Simulation summary

At the mBJ level, F1 N1 S1 (space group P-42_1c) (at 3 GPa) shows a calculated E_g^dir of 4.996 eV.